Calculated properties

Compound  Symmetry  System  Method  Remark  ω_max(Γ) [1/cm]
cubic NiCo4Ti  F-43m  -  DFT (PBEsol)  without LO-TO splitting  420
rhombohedral InPd2AgAu  R3m  -  MACE-MPA-0 (machine-learned potential)  without LO-TO splitting  175
tetragonal TiCaO3 perovskite  -  uniaxial [110] strain of -0.75%  DFT (PBEsol)  without LO-TO splitting  831
tetragonal Cu2ScO4  I41/a  -  SevenNet-l3i5 (machine-learned potential)  without LO-TO splitting  600